amorphous HfO2 surface bearing 6.7 OH groups per nm², reaction O-[C3H9Si]* + ZrCp(NMe2)3 → O-Zr(C5H5)(NMe2)2* + [C3H9Si]NMe2 (ZrCp(NMe2)3 = (cyclopentadienyl)tris(dimethylamido)zirconium) at a full inhibitor layer of (dimethylamino)trimethylsilane (bound by SiMe3(NMe2) + H* → SiC3H9* + C2H7N; 2.5 per nm²), 1.19 nm² cell by r²SCAN+rVV10 (remark: not checked against measurements; a higher saddle may lie on the way; from a constrained structure, not a true saddle; one patch of a glass that a learned potential made) -> transition-state energy (relative to the separated reactants) 2.04 eV, activation barrier (from the adsorbed state) 2.82 eV
bare copper(111), reaction [C6H6N]* + AlHMe2 → Me* + [C6H6N]AlHMe (AlHMe2 = hydridodimethylaluminium) at a full inhibitor layer of aniline (bound by aniline → C6H6N* + ½ H2; 5.4 per nm²), 1.48 nm² cell by r²SCAN+rVV10 (remark: not checked against measurements; a lower path may exist; an inhibitor lifts off the surface, over an unknown barrier; includes a rearrangement of the surface; its electronic state is in doubt; the top may be a constrained point on the way into the layer) -> transition-state energy (relative to the separated reactants) 2.99 eV
bare W(110), reaction Mo(CO)6 → Mo(CO)5* + CO* at a full inhibitor layer of 1-octanethiol (bound by OctSH → C8H17S* + ½ H2; 6.1 per nm²), 1.48 nm² cell by r²SCAN+rVV10 (remark: not checked against measurements; the inhibitors move aside, over an unknown barrier; the top may be a constrained point on the way into the layer) -> transition-state energy (relative to the separated reactants) 4.52 eV, shift of the transition-state energy by the inhibitor (inhibited less uninhibited surface, each at its best site) 10.13 eV
clean (100)-oriented TiN surface, reaction AlHMe2 → C2H6Al* + H* (by C-H scission, on the surface's metal atoms; AlHMe2 = hydridodimethylaluminium) at a full inhibitor layer of butanethiol (bound by BuSH → C4H9S* + ½ H2; 5.6 per nm²), less one molecule per cell,, 1.78 nm² cell by optB88-vdW//r²SCAN+rVV10 (remark: not checked against measurements; from a constrained structure, not a true saddle; the inhibitors move aside, over an unknown barrier; the reference layer relaxed to a lower form) -> transition-state energy (relative to the separated reactants) 0.22 eV, activation barrier (from the adsorbed state) 1.31 eV, shift of the transition-state energy by the inhibitor (inhibited less uninhibited surface, each at its best site) 0.69 eV